r2SCAN predicts that La2Ni3RhSn4 (space group P-4m2) has a mean Bader effective charge QB of La of 1.54 e, a mean Bader effective charge QB of Ni of -0.59 e, a mean Bader effective charge QB of Rh of -0.93 e and a mean Bader effective charge QB of Sn of -0.10 e.
r2SCAN+rVV10 gives CsCdNpSe3 (space group Cmcm) a mean Bader effective charge QB of Cs of 0.81 e, a mean Bader effective charge QB of Cd of 0.65 e, a mean Bader effective charge QB of Np of 1.79 e and a mean Bader effective charge QB of Se of -1.08 e.